Simulation summary

* Pt3PdGeSi3 [Pm]: WC (remark: doubtful: it includes the strain energy of another functional's geometry) energy of formation -0.63 eV/atom